{"formula": "Ga4Al2N5P", "sg": "P3m1, #156", "case": "neutral N vacancy defect (site 5 of 5), 36-atom cell, from the pure elements", "xc": "PBE", "formation energy [eV]": 4.86}
{"formula": "LaYNb2O8", "sg": "C2, #5", "case": "neutral Li interstitial defect, 24-atom cell, from the pure elements", "xc": "PBEsol", "formation energy [eV]": 0.56}
{"formula": "δ-TiH2", "sg": "Fm-3m, #225", "case": "neutral Ti vacancy defect, 48-atom cell, Ti-rich", "xc": "LDA", "remark": "doubtful: it includes the strain energy of another functional's geometry", "formation energy [eV]": 2.80}
{"formula": "TaSi5Ge6", "sg": "P-4m2", "case": "neutral Si-on-Ge antisite (site 1 of 3), 24-atom cell, from the pure elements", "xc": "MACE-MPA-0 (machine-learned potential)", "formation energy [eV]": -0.11}
{"formula": "ordered In0.75Al0.25P0.5As0.5", "sg": "R3m, #160", "case": "neutral In on the As site (next to 1 Al and 3 In), 32-atom cell, from the pure elements", "xc": "PBE", "remark": "doubtful", "formation energy [eV]": 2.19}
{"formula": "zinc-blende BP", "sg": "F-43m, #216", "case": "neutral P on the B site, 32-atom cell, B-rich", "xc": "PBE+D3(BJ)", "remark": "doubtful: it includes the strain energy of another functional's geometry", "formation energy [eV]": 4.43}
{"formula": "ordered GaP0.25As0.75", "sg": "Amm2, #38", "case": "neutral As vacancy defect (site 1 of 2), under -1.5% of biaxial strain in the (001) plane, 48-atom cell, from the pure elements", "xc": "MS2", "remark": "doubtful: it includes the strain energy of another functional's geometry", "formation energy [eV]": 3.02}
{"formula": "rutile GeO2", "case": "neutral Ge vacancy defect, 24-atom cell, Ge-rich", "xc": "PBEsol", "formation energy [eV]": 11.63}
{"formula": "antifluorite Mg2Ge", "sg": "Fm-3m, #225", "case": "neutral Ge self-interstitial, 24-atom cell, Mg-rich", "xc": "PBE", "remark": "doubtful: it includes the strain energy of another functional's geometry", "formation energy [eV]": 2.44}
{"formula": "Ru2B3", "sg": "P63/mmc, #194", "case": "neutral B self-interstitial, 40-atom cell, Ru-rich", "xc": "PET-MAD-S 1.6 (machine-learned potential)", "formation energy [eV]": 2.31}
{"formula": "In2GaPAs2", "sg": "P3m1, #156", "case": "neutral P vacancy defect, 24-atom cell, from the pure elements", "xc": "PET-MAD-S 1.6 (machine-learned potential)", "formation energy [eV]": 2.90}
{"formula": "MoSi2C3", "sg": "P3m1, #156", "case": "neutral C vacancy defect (site 2 of 6), 48-atom cell, from the pure elements", "xc": "PBE", "formation energy [eV]": 3.22}
{"formula": "TiO2", "sg": "P6422, #181", "case": "neutral Ti vacancy defect, 27-atom cell, O-rich", "xc": "PBEsol", "formation energy [eV]": 5.07}
{"formula": "Ca3ZnCu2O6", "sg": "P2/m", "case": "neutral O vacancy (site 4 of 4), 24-atom cell, from the pure elements", "xc": "MACE-MPA-0 (machine-learned potential)", "formation energy [eV]": 2.65}
{"formula": "beta-Si3N4", "sg": "P63/m", "case": "neutral N interstitial, 28-atom cell, Si-rich", "xc": "PBE", "remark": "doubtful: it includes the strain energy of another functional's geometry", "formation energy [eV]": 7.28}
{"formula": "ordered Ge0.9Si0.1", "sg": "Cm, #8", "case": "neutral Si self-interstitial, 30-atom cell, Si-rich", "xc": "LDA", "remark": "doubtful", "formation energy [eV]": 3.16}